{"compound": "Y₃CuGa₃Si₂", "space_group": "P6̄2m", "method": "DFT-r2SCAN", "plasma frequency ωp [eV]": 3.71, "root mean square (RMS) electron velocity on the Fermi surface [×10⁵ m/s]": 5.43, "ρλ [×10⁻¹⁶ Ω m²]": 20.3, "minimum plasma energy ħω_p [eV]": 3.30, "maximum plasma frequency [eV]": 3.89, "ρλ along the most favorable axis [×10⁻¹⁶ Ω m²]": 18.3}
{"compound": "RhIrB", "space_group": "P2₁/m", "method": "DFT-r2SCAN", "plasma frequency ωp [eV]": 6.04, "root mean square (RMS) electron velocity on the Fermi surface [×10⁵ m/s]": 5.41, "ρλ [×10⁻¹⁶ Ω m²]": 7.70, "minimum plasma energy ħω_p [eV]": 4.73, "maximum plasma frequency [eV]": 7.43, "ρλ along the most favorable axis [×10⁻¹⁶ Ω m²]": 5.41}
{"compound": "LaPd₅P", "space_group": "P4/mmm", "method": "DFT-r2SCAN", "plasma frequency ωp [eV]": 3.35, "root mean square (RMS) electron velocity on the Fermi surface [×10⁵ m/s]": 4.39, "ρλ [×10⁻¹⁶ Ω m²]": 21.3, "minimum plasma energy ħω_p [eV]": 3.31, "maximum plasma frequency [eV]": 3.38, "ρλ along the most favorable axis [×10⁻¹⁶ Ω m²]": 19.9}
{"compound": "YNiCu₃", "space_group": "Cmcm", "method": "DFT-r2SCAN", "plasma frequency ωp [eV]": 3.95, "root mean square (RMS) electron velocity on the Fermi surface [×10⁵ m/s]": 3.98, "ρλ [×10⁻¹⁶ Ω m²]": 13.6, "minimum plasma energy ħω_p [eV]": 3.52, "maximum plasma frequency [eV]": 4.38, "ρλ along the most favorable axis [×10⁻¹⁶ Ω m²]": 11.8}